{"compound": "face-centered cubic Al(111) with a commensurate 1×1 adlayer of atomic hydrogen (one atom per cell)", "system": "primitive in-plane cell", "method": "DFT-r2SCAN", "remark": "the layer's order was imposed", "mean Al-H nearest-neighbour distance for bonds between added atoms and the substrate [angstrom]": 1.91}
{"compound": "Os2Al3-structured Ru2Al3(110) with 1 H adatom/cell", "system": "slab cell with in-plane area A = 155 Å^2", "method": "DFT-r2SCAN", "mean Al-H nearest-neighbour distance for bonds between added atoms and the substrate [angstrom]": 1.93, "mean Ru-H nearest-neighbour distance for bonds between added atoms and the substrate [angstrom]": 1.84}